At the r2SCAN level, orthorhombic LaY3 (Cmcm, #63) shows a Js of 0.18 T and a P(EF) of 2 %.
At the r2SCAN level, orthorhombic Ni3RhGe2 (Pmc21, #26) shows a shortest Ni–Ge bond length of 2.27 Å and a shortest Rh–Ge bond length of 2.47 Å.
According to r2SCAN, hexagonal ordered Mg2PtGa0.5Al0.5 (P-6m2, #187) has an average interband ε₂ between 800 and 2500 nm of 14.
At the r2SCAN + SOC level, monoclinic Rb3InOS2 (C2/m, #12) shows a VB spin splitting of 0.00 meV, a valence-band linear Rashba/Dresselhaus spin-splitting coefficient of 0.00 eV Å, an energy separation of the spin-split conduction bands of 0.00 meV and a linear spin-splitting coefficient of the conduction band of 0.00 eV Å.
According to r2SCAN+rVV10, rhombohedral RbIn2NpBr6 (R3, #146) has a μ_Np of 3.75 μ_B.
At the r2SCAN level, tetragonal Pd6AlGe (P4/mmm, #123) shows a Vzz at the Al nucleus of -0.04 ×10²¹ V/m², an EFG asymmetry parameter η at the Al site of 0.00, a size of the Al NMR quadrupolar coupling CQ of 0.143 MHz, a highest ν_NQR(Al) of 0.043 MHz, a Vzz at the Ge nucleus of 0.79 ×10²¹ V/m² and an EFG asymmetry parameter η at the Ge site of 0.00.
At the r2SCAN level, LaNi2In5 (Immm) shows a cell volume per atom of 21.5 Å³/atom.
According to r2SCAN, orthorhombic SrCu2AlSi (Imm2, #44) has a stiffness matrix element C11 of 153 GPa, a stiffness matrix element C12 of 24.9 GPa, a stiffness matrix element C13 of 60.8 GPa, a stiffness matrix element C22 of 154 GPa, a stiffness matrix element C23 of 54.6 GPa and a stiffness matrix element C33 of 128 GPa.